Q: What does PBE give for ordered In$_{0.8}$Ga$_{0.2}$Bi (I-4m2)?
A: The V/N is 38.9 Å³/atom.